Calculated properties

Hf6NO in No. 148 by SevenNet-l3i5 (machine-learned potential) (remark: without LO-TO splitting) => highest-frequency Γ mode without LO–TO splitting 333 1/cm
Hf2Ni2Zn3 in C2/m by PBEsol => density of states N(E) averaged over approximately EF ± 0.2 eV 0.561 states/eV per atom, G_VRH 62.23 GPa, Young's modulus E in the Hill approximation 163.4 GPa, Poisson's ratio (Voigt–Reuss–Hill average) 0.313, longitudinal sound velocity vl (polycrystalline) 4.589 km/s, vt (polycrystal) 2.394 km/s
NbPd in No. 123 by r²SCAN => unit-cell edge length a 2.799 angstrom, c 4.111 angstrom, density ρ 10.28 g/cc, average nearest-neighbor distance 2.799 angstrom, minimum nearest-neighbour distance 2.799 angstrom
La5CoAu2 in Pbam, (010) surface, 6.2 Å film by r²SCAN => surface formation energy 0.93 J/m^2
delta-Al3Ni2, Pt-on-Al substitution (6-fold site), 1 in every 18 substituted by PBEsol => substitution energy E_sub 1.23 eV
silver indium selenide in No. 166, Cd-on-Ag substitution, 1 in every 7 substituted by HSE06 (remark: doubtful: it includes the strain energy of another functional's geometry) => substitution energy E_sub -0.98 eV
BaSr2SnN in No. 10, Y-on-Ba substitution, 1 in every 6 substituted by PBEsol => density of states N(E) averaged over approximately EF ± 0.4 eV 0.842 states/eV per atom
δ′-dititanium nitride, (101) slab, film thickness 11.2 Å by r²SCAN => density of states N(E) averaged over approximately EF ± 0.2 eV 0.700 states/eV per atom
Y2SnC in No. 166 by PBEsol => elastic constant C13 43.58 GPa, elastic constant C33 160.0 GPa, elastic constant C44 47.67 GPa, Poisson's ratio (Voigt–Reuss–Hill average) 0.245, longitudinal sound velocity vl (polycrystalline) 5.068 km/s, vt (polycrystal) 2.945 km/s
nickel(II) oxide in No. 166, Pb-on-Ni substitution, 1 in every 14 substituted by PBEsol+DMFT => largest persistent d-electron local moment in the paramagnet 1.886 Bohr magnetons, instantaneous d-shell moment (maximum over sites) 1.914 Bohr magnetons
Mn3WO6 in R-3, neutral Mn interstitial, 40-atom cell by HSE06 (remark: not the ground state) => maximum host-atom displacement 0.520 angstrom
HfZrTiTe6 in No. 8 by optPBE-vdW => density of states N(E) averaged over approximately EF ± 0.4 eV 0.416 states/eV per atom
Pd9CuZn2 in No. 123, Ga-on-Zn substitution, 1 in every 8 substituted by PET-OMAD-S (machine-learned potential) => substitution energy E_sub -0.64 eV
In4Al3P4As3 in No. 8, S-on-As substitution (site 2 of 3), 1 in every 9 substituted by PBEsol => substitution energy E_sub -0.07 eV
PdNiIn2 in No. 225, (110) slab, film thickness 6.8 Å by r²SCAN => density of states N(E) averaged over approximately EF ± 0.2 eV 0.566 states/eV per atom
Y3RuGa3Ge2 in P31m, neutral Ga-on-Ge antisite, 27-atom cell, from the pure elements by PET-OMAD-S (machine-learned potential) => E_form 0.42 eV